First-principles data

When chalcopyrite magnesium germanium diphosphide is calculated with DD-RSH-CAM with spin-orbit coupling, the calculated lowest direct band-to-band transition energy minus band gap in DD-RSH-CAM is 0.00 eV.
We ran DD-RSH-CAM with spin-orbit coupling on PbCu2O2 (C2/c, no. 15) and found that its calculated lowest direct band-to-band transition energy minus band gap in DD-RSH-CAM is 0.16 eV.
When Mg2ZrO4 (C2/m, no. 12) is calculated with DD-RSH-CAM with spin-orbit coupling, the calculated lowest direct band-to-band transition energy minus band gap in DD-RSH-CAM is 0.00 eV.
When CaMg2As2 (P-3m1, no. 164) is calculated with DD-RSH-CAM with spin-orbit coupling, the calculated lowest direct band-to-band transition energy minus band gap in DD-RSH-CAM is 0.59 eV.
When Cu2GaAlSe2S2 (C2) is calculated with DD-RSH-CAM with spin-orbit coupling, the calculated lowest direct band-to-band transition energy minus band gap in DD-RSH-CAM is 0.00 eV.
We ran DD-RSH-CAM with spin-orbit coupling on zinc hexafluorostannate (ZnSnF6) (R-3, no. 148) and found that its calculated lowest direct band-to-band transition energy minus band gap in DD-RSH-CAM is 0.00 eV.
We ran DD-RSH-CAM with spin-orbit coupling on chalcopyrite silver aluminum disulfide and found that its calculated lowest direct band-to-band transition energy minus band gap in DD-RSH-CAM is 0.02 eV.
We ran DD-RSH-CAM with spin-orbit coupling on SrAlGeF (P3m1, no. 156) and found that its calculated lowest direct band-to-band transition energy minus band gap in DD-RSH-CAM is 0.83 eV.
When CsPbI3 (Pnma) is calculated with DD-RSH-CAM with spin-orbit coupling, the calculated lowest direct band-to-band transition energy minus band gap in DD-RSH-CAM is 0.05 eV.
We ran DD-RSH-CAM with spin-orbit coupling on Tl2TiO3 (Pnma, no. 62) and found that its calculated lowest direct band-to-band transition energy minus band gap in DD-RSH-CAM is 0.07 eV.
We ran DD-RSH-CAM with spin-orbit coupling on BaC4O4 (I4/mcm) and found that its calculated lowest direct band-to-band transition energy minus band gap in DD-RSH-CAM is 0.08 eV.
When ilmenite-type cadmium metastannate is calculated with DD-RSH-CAM with spin-orbit coupling, the calculated lowest direct band-to-band transition energy minus band gap in DD-RSH-CAM is 0.04 eV.
When Ca4Te3S (P-4m2) is calculated with DD-RSH-CAM with spin-orbit coupling, the calculated lowest direct band-to-band transition energy minus band gap in DD-RSH-CAM is 0.00 eV.
We ran DD-RSH-CAM with spin-orbit coupling on defect chalcopyrite mercury gallium telluride and found that its calculated lowest direct band-to-band transition energy minus band gap in DD-RSH-CAM is 0.00 eV.
When stannite-type Cu2ZnSiTe4 is calculated with DD-RSH-CAM with spin-orbit coupling, the calculated lowest direct band-to-band transition energy minus band gap in DD-RSH-CAM is 0.11 eV.
We ran DD-RSH-CAM with spin-orbit coupling on ZnSnAsP (I2_12_12_1, no. 24) and found that its calculated lowest direct band-to-band transition energy minus band gap in DD-RSH-CAM is 0.00 eV.